First-principles data

1. titanium bismuth selenide (Ti₂Bi₅Se₁₂) (space group C2/m, no. 12): rVV10 electronic density of states near the Fermi level (within about 0.4 eV) 0.392 states/eV per atom
2. CdPbS2 (space group P4/mmm): SCAN+rVV10 electronic density of states near the Fermi level (within about 0.4 eV) 0.114 states/eV per atom, enthalpy of mixing ΔH_mix from the Fm-3m end members PbS and CdS 77.72 meV atom⁻¹
3. yttrium iron silicide (YFeSi₂) (space group C2/m, no. 12): HSE06 electronic density of states near the Fermi level (within about 0.4 eV) 0.521 states/eV per atom, maximum zone-centre vibrational frequency of the computational cell 415.9 cm-1
4. Bi-IV: HSE06 electronic density of states near the Fermi level (within about 0.4 eV) 0.473 states/eV per atom
5. vanadium tantalum tungsten germanide (V₂TaWGe₈) (space group P-1, no. 2): PBEsol electronic density of states near the Fermi level (within about 0.4 eV) 0.360 states/eV per atom, isotropic shear modulus μ (Hill approximation) 129.6 GPa, polycrystalline Young's modulus (Hill) 307.0 GPa, maximum zone-centre vibrational frequency of the computational cell 266.6 cm-1, enthalpy of mixing ΔH_mix from the C2/m end members VTaGe₄ and VWGe₄ -2.026 meV atom⁻¹, Poisson's ratio (Voigt–Reuss–Hill average) 0.184
6. intermetallic Ag₁₀PtAu (space group Fmmm, no. 69), +3% isotropic strain within the (100) plane: LDA electronic density of states near the Fermi level (within about 0.4 eV) 0.292 states/eV per atom
7. Fe2PdAl3 (space group P-3m1): r²SCAN+rVV10 electronic density of states near the Fermi level (within about 0.4 eV) 0.483 states/eV per atom, enthalpy of mixing ΔH_mix from the Pm-3m end members FeAl and PdAl -8.079 meV atom⁻¹
8. intermetallic Ca₂Rh₃Zn (space group R-3m, no. 166): HSE06 electronic density of states near the Fermi level (within about 0.4 eV) 0.430 states/eV per atom, maximum zone-centre vibrational frequency of the computational cell 253.7 cm-1
9. titanium tantalum vanadium nitride (TiTa₂V₃N₆) (space group P3m1, no. 156): r²SCAN electronic density of states near the Fermi level (within about 0.4 eV) 0.316 states/eV per atom
10. yttrium manganese ruthenium phosphide (YMnRuP₂) (space group I-4m2, no. 119): HISS electronic density of states near the Fermi level (within about 0.4 eV) 0.286 states/eV per atom
11. intermetallic TaNiCo₂Cu₂ (space group Imm2, no. 44): r²SCAN+rVV10 electronic density of states near the Fermi level (within about 0.4 eV) 0.782 states/eV per atom, degree of spin polarisation around EF -37.33 %, highest spin moment of any atom 1.433 Bohr magnetons, enthalpy of mixing ΔH_mix from the F-43m end members TaNiCu₄ and TaNiCo₄ 67.01 meV atom⁻¹
12. tungsten aluminum gallium sulfide (W₂AlGaS₈) (space group Cm, no. 8), +6.75% shear deformation between [010] and [100]: AM05 electronic density of states near the Fermi level (within about 0.4 eV) 0.195 states/eV per atom, energy difference ΔE with respect to the unstrained lattice 11.77 meV atom⁻¹, τ 3.026 GPa
13. W3V (space group Fm-3m): vdW-DF electronic density of states near the Fermi level (within about 0.4 eV) 0.461 states/eV per atom
14. CaPd2As2P2 (space group Immm): PBEsol electronic density of states near the Fermi level (within about 0.4 eV) 0.263 states/eV per atom, maximum zone-centre vibrational frequency of the computational cell 441.5 cm-1
15. strontium magnesium gold silicide (SrMgAuSi₂) (space group F222, no. 22): r²SCAN electronic density of states near the Fermi level (within about 0.4 eV) 0.223 states/eV per atom
16. Ti₄AsPS₄ (space group P2/m, no. 10): rVV10 electronic density of states near the Fermi level (within about 0.4 eV) 0.626 states/eV per atom, isotropic shear modulus μ (Hill approximation) 28.90 GPa, polycrystalline Young's modulus (Hill) 73.51 GPa, maximum zone-centre vibrational frequency of the computational cell 373.9 cm-1, enthalpy of mixing ΔH_mix from the R-3m end members Ti₂PS₂ and Ti₂AsS₂ 3.034 meV atom⁻¹, Poisson's ratio (Voigt–Reuss–Hill average) 0.272